Task: estimate the r²SCAN result for S at the [001] Σ13 (320) symmetric tilt grain boundary in fcc Cu (substituting for Cu 3.4 Å from the boundary plane, one solute atom per 0.69 nm²) (remark: this method missed its lab check).
Answer: segregation energy from a substitutional site in bulk Cu (negative if bound) -0.58 eV